First-principles data

r2SCANh gives orthorhombic SnSSe (Pbcm) (remark: doubtful: it includes the strain energy of another functional's geometry) an energy difference ΔE with respect to the Ima2 arrangement having 71% dissimilar-atom pairs of -3.457 meV/atom.